Calculated properties

| Crystal | System | Theory | Remark | ΔE_des of the etch product [eV] |
|---|---|---|---|---|
| LiF(100) | reaction Li(SCH3)* → Li vacancy + Li(SCH3)(g) at a top Li atom (originally bonded to 5 F), 1.18 nm² cell | r2SCAN+rVV10 | not checked against measurements | 3.42 |
| α-AlF3(01-12) at its sixfold-coordinated site | reaction Al(PMe3)* + 3 F* → Al vacancy + AlF3(PMe3)(g) at a top Al atom (originally bonded to 6 F), 1.92 nm^2 surface supercell | HSE06-D3(BJ)//r2SCAN+rVV10 | not checked against measurements; a state may be metastable | 5.44 |
| fluorinated monoclinic ZrO2(-111), with 18.0 F per nm² | reaction Zr(C2H5)2* + 2 F* → Zr vacancy + ZrF2(C2H5)2(g) at a top Zr atom (originally bonded to 6 F; already out on the surface, 6.4 Å from its lattice site), in a rebuilt form of the surface, 1.33 nm² cell | rev-vdW-DF2//r2SCAN+rVV10 | not checked against measurements; the surface has many rebuilt forms, and lower ones may exist; the surface is metastable, as it has a lower form | 1.88 |
| (110) surface of NiF2 | reaction NiH2* → Ni vacancy + NiH2(g) at a top Ni atom (originally bonded to 5 F), 1.20 nm^2 surface supercell | RPBE//r2SCAN+rVV10 | not checked against measurements; another spin state is close in energy | 3.51 |
| β-Ga2O3 (010), clean surface | reaction GaCl3(NMe3)2* + 3 H* (on O) → Ga vacancy holding 3 H + GaCl3(NMe3)2(g) at a top Ga atom (originally bonded to 3 O), 1.37 nm^2 surface supercell | HSE06-D3(BJ)//r2SCAN+rVV10 | not checked against measurements; a state may be metastable; the surface is metastable, as it has a lower form | 2.49 |